Calculated properties

With GGA-PBEsol, we obtain for lanthanum monogermanide (Cmcm, #63) a transverse speed of sound in a polycrystal of 2.406 km/s and an elastic Debye temperature of 268.8 K.